HSE06 with spin–orbit coupling run on C₁₀H₁₄B₂CdCl₄N₂O₄ [P1̄], positive charge carriers (holes) finished: thermoelectric power (TEP) at 300 K with doping of 1e+18 per cubic centimetre = 707 μV/K, thermoelectric power (TEP) at 300 K with doping of 1e+19 per cubic centimetre = 509 μV/K, thermoelectric power (TEP) at 300 K with doping of 1e+20 per cubic centimetre = 311 μV/K, thermoelectric power (TEP) at 300 K with doping of 1e+21 per cubic centimetre = 116 μV/K
HSE06 with spin–orbit coupling run on BiAsTe₃ [P2₁/m], positive charge carriers (holes) finished: thermoelectric power (TEP) at 300 K with doping of 1e+18 per cubic centimetre = 563 μV/K, thermoelectric power (TEP) at 300 K with doping of 1e+19 per cubic centimetre = 367 μV/K, thermoelectric power (TEP) at 300 K with doping of 1e+20 per cubic centimetre = 188 μV/K, thermoelectric power (TEP) at 300 K with doping of 1e+21 per cubic centimetre = 61 μV/K